When the (01-12) facet of rhombohedral In5NaS8 (space group R-3m, #166) is calculated with r2SCAN+rVV10, the γ_surf is 0.53 J/m2.
When the (121) surface of InAlO3 (space group Pnma) is calculated with DFT (r2SCAN), the γ_surf is 1.45 J/m2.
When the (11-1) facet of monoclinic K2Sb4S7 (space group C2/c, #15) is calculated with r2SCAN+rVV10, the γ_surf is 0.35 J/m2.
When the (301) facet of tetragonal In5Zr4 (space group I4/mmm, #139) is calculated with DFT (r2SCAN), the γ_surf is 1.18 J/m2.
We ran r2SCAN+rVV10 on the (111) facet of orthorhombic In5Te3 (space group Cmcm, #63) (remark: perhaps lowered by a distortion) and found that its γ_surf is 0.33 J/m2.
When the (310) facet of cubic spinel zinc gallate is calculated with DFT (r2SCAN) (remark: may be polar), the γ_surf is 1.60 J/m2.
We ran DFT (r2SCAN) on the (110) facet of tetragonal BeZn2MgO4 (space group I-42m, #121) and found that its γ_surf is 1.30 J/m2.
When the (10-12) surface of Zr10In3Bi3 (space group P-62m) is calculated with r2SCAN+rVV10, the γ_surf is 1.63 J/m2.
When the (001) surface of Zn2SiTe4 (space group I-4) is calculated with r2SCAN+rVV10, the γ_surf is 0.52 J/m2.
When the (1-12) facet of triclinic ZrCeSrBaO6 (space group P-1, #2) is calculated with DFT (r2SCAN), the γ_surf is 0.98 J/m2.
We ran DFT (r2SCAN) on the (01-15) facet of PuNi3-type Ir3Y and found that its γ_surf is 2.20 J/m2.
We ran DFT (r2SCAN) on the (301) surface of RbIr4Sb12 (space group Im-3) and found that its γ_surf is 0.91 J/m2.
We ran DFT (r2SCAN) on the (101) facet of tetragonal RuLaSi3 (space group I4mm, #107) and found that its γ_surf is 1.51 J/m2.
We ran r2SCAN+rVV10 on the (100) surface of NbCl4 (space group C2/m) and found that its γ_surf is 0.13 J/m2.
We ran DFT (r2SCAN) on the (01-18) facet of rhombohedral NbHf3C2N2 (space group R-3m, #166) and found that its γ_surf is 1.72 J/m2.
We ran DFT (r2SCAN) on the (013) facet of orthorhombic AlCo2Sc2 (space group Immm, #71) and found that its γ_surf is 1.63 J/m2.
When the (001) facet of orthorhombic TaTiLaO6 (space group Pna2_1, #33) is calculated with DFT (r2SCAN), the γ_surf is 1.21 J/m2.
When the (101) facet of tetragonal InHg2AgTe4 (space group I-42m, #121) is calculated with r2SCAN+rVV10 (remark: perhaps lowered by a distortion), the γ_surf is 0.33 J/m2.
We ran DFT (r2SCAN) on the (0001) facet of trigonal V3K3O8 (space group P-3m1, #164) (remark: may be polar) and found that its γ_surf is 0.55 J/m2.
When the (101) surface of Ag2CdGeTe4 (space group I-4) is calculated with DFT (r2SCAN), the γ_surf is 0.26 J/m2.
When the (510) facet of orthorhombic SnIn5Sb3Te (space group C222_1, #20) is calculated with r2SCAN+rVV10, the γ_surf is 0.54 J/m2.
When the (11-24) facet of hexagonal AgBaP (space group P6_3/mmc, #194) is calculated with r2SCAN+rVV10, the γ_surf is 0.86 J/m2.
When the (100) facet of monoclinic SnAsN3 (space group P2_1, #4) is calculated with DFT (r2SCAN), the γ_surf is 0.80 J/m2.
We ran DFT (r2SCAN) on the (11-26) facet of rhombohedral MoF3 (molybdenum trifluoride) (space group R-3c, #167) (remark: may be polar) and found that its γ_surf is 0.98 J/m2.